Ti₂Pd₃Pt₃ in R3̄m, rhombohedral, 1 + 1 superlattice / EAM (force field) / cell volume per atom 15.5 Å³/atom